Calculated properties

1. C12H12Cl3NO2 in P-1: r²SCAN r²SCAN energy gap without spin-orbit interaction 1.05 eV
2. Tl5AuBr8 in I-4: r²SCAN+rVV10 cell volume per atom 32.6 Å³/atom
3. FeRh12Pt3 in P4/mmm: r²SCAN mean Bader basin volume V_Bader of Fe 9.9 Å^3, mean Bader basin volume V_Bader of Rh 13.9 Å^3, mean Bader basin volume V_Bader of Pt 15.7 Å^3
4. Ta6CoGa2 in P-62m: r²SCAN mean ε2 over 800–2500 nm (interband only, no Drude term) 39
5. C8H10MnN4O6 in P21/c: r²SCAN+rVV10 separation of the two highest valence bands in the VBM spin channel 0.12 eV
6. Y3Pt2Sn4 in C2/m: r²SCAN enthalpy of formation -0.85 eV/atom
7. VWMo in C2/m: r²SCAN imaginary part of the interband dielectric function at 3 eV 20, imaginary part of the interband dielectric function at 5 eV 22
8. K3Tl2O4 in C2/c: r²SCAN imaginary part of the interband dielectric function at 0.5 eV 0.28, imaginary part of the interband dielectric function at 0.75 eV 0.24, imaginary part of the interband dielectric function at 1 eV 0.48, imaginary part of the interband dielectric function at 1.25 eV 0.47, imaginary part of the interband dielectric function at 1.5 eV 0.30, imaginary part of the interband dielectric function at 2 eV 1.2
9. NiPd2S2 in Ibam: r²SCAN absolute value of the nuclear quadrupole coupling constant of sulfur 5.07 MHz, highest-frequency S NQR line 2.53 MHz
10. TlTaTeO6 in P312: r²SCAN EFG V_zz (Te) 0.29 ×10²¹ V/m², EFG asymmetry (Te) 0.00, EFG V_zz (O) 9.27 ×10²¹ V/m², EFG asymmetry (O) 0.20, absolute value of the nuclear quadrupole coupling constant of oxygen 5.74 MHz, highest-frequency O NQR line 1.71 MHz
11. Sc2Hf2N3 in C2/m: r²SCAN cell volume per atom 13.2 Å³/atom
12. LaSc(BO3)2 in R-3: r²SCAN K_0 144 GPa